Simulation summary

Within r2SCAN+rVV10, BiSc3O6 (Ia-3, cubic) is found to have a density of 5.61 g/cm³, an energy above competing phases of 91 meV/atom and a cohesive energy of 6.41 eV/atom. Within r2SCAN, Co2Ni4Si3 (Pnma, orthorhombic) is found to have a density of 7.59 g/cm³, an energy above competing phases of 1 meV/atom, a cohesive energy of 5.13 eV/atom and a states at Fermi level of 0.46 per eV per atom. Within r2SCAN+U+rVV10, CuGa(CO3)2 (C2, monoclinic) is found to have a density of 3.45 g/cm³. CaCuNiTe3 (P21/m, monoclinic) was studied in r2SCAN, where its density equals 6.01 g/cm³, its energy above competing phases equals 72 meV/atom, its cohesive energy equals 3.59 eV/atom and its states at Fermi level equals 0.36 per eV per atom. Mg3B20 (R3m, rhombohedral) was studied in r2SCAN, where its density equals 2.43 g/cm³ and its cohesive energy equals 5.60 eV/atom. Bi2TeSe6 (C2/m, monoclinic) was studied in r2SCAN+rVV10, where its density equals 6.11 g/cm³, its energy above competing phases equals 60 meV/atom and its cohesive energy equals 2.83 eV/atom. Within r2SCAN+rVV10, Pb3ZrO5 (P2/c, monoclinic) (spin polarisation off) is found to have a density of 8.62 g/cm³ and a cohesive energy of 5.33 eV/atom. Within r2SCAN, TiCo2Be (R-3m, rhombohedral) is found to have a density of 6.36 g/cm³, an energy above competing phases of 130 meV/atom, a cohesive energy of 4.70 eV/atom and a states at Fermi level of 0.83 per eV per atom.